First-principles data

Tl5In3Te4 (space group P3m1) | PBEsol | In2Te–Tl2Te mixing energy (P-3m1 endmembers as reference): 4.855 meV atom⁻¹